First-principles data

* distorted cubic TaN(100) without adsorbates, surface Ta atom (bonded to 5 N, and to O of the adsorbate; 0.6 Å below the adsorbate-free surface's top heavy atom) beside intact adsorbed EtOH, adsorbed at a surface density of 0.65 × 10¹⁴ per cm²: r2SCAN+rVV10 (remark: the thin slab distorts; the surface is metastable, as it has a lower form) d_min(Ta–N) 2.21 angstrom, longest Ta-N bond distance 2.29 angstrom, distance from surface Ta to the bonded O atom of the adsorbate 2.22 angstrom